Calculated properties

According to r2SCAN meta-GGA, interstitial C in TiAlN2 [I41/amd] (most stable site, C takes a site of N and pushes that atom out, C next to 1 N, host N displaced off the lattice sites) has a ħω_min of the three C normal modes (frozen host) of 80 meV, an energy quantum of the second-highest of the three localised carbon vibrations with the host held fixed of 92 meV and a ħω_max of the three C modes (fixed host) of 134 meV. At the r2SCAN meta-GGA level, C bound to the Si vacancy in TiSi₂ [Cmcm] (the lowest of the inequivalent Si sites, C next to 2 Si and 2 Ti) shows a ħω_min of the three C normal modes (frozen host) of 33 meV, an energy quantum of the second-highest of the three localised carbon vibrations with the host held fixed of 46 meV and a ħω_max of the three C modes (fixed host) of 60 meV. According to r2SCAN meta-GGA, a C interstitial defect in ZrSi₂ [Cmcm] (most stable site, C next to 3 Si and 2 Zr) has a ħω_min of the three C normal modes (frozen host) of 72 meV, an energy quantum of the second-highest of the three localised carbon vibrations with the host held fixed of 80 meV and a ħω_max of the three C modes (fixed host) of 90 meV.